triclinic BiSb₃Se₄Te₂ (P1), Sn substitutional on Sb (site 2 of 3), 1 of 9 replaced; r²SCAN+D3(BJ); substitution energy E_sub -0.16 eV
tetragonal SrMg₄Ge₃ (P4/mmm), Ba substitutional on Sr, 1 of 4 replaced; SCAN+rVV10 (remark: doubtful: it includes the strain energy of another functional's geometry); substitution energy E_sub -0.20 eV
tetragonal ordered SrPd₂Ge₁.₅Si₀.₅ (P4̄m2), Au substitutional on Pd (site 3 of 3), 1 of 16 replaced; DFT-r2SCAN; substitution energy E_sub 0.48 eV
rhombohedral Ca₄MgIn₃ (R3̄m), Sn substitutional on In (14-fold site), 1 of 12 replaced; DFT-PBEsol; substitution energy E_sub -0.53 eV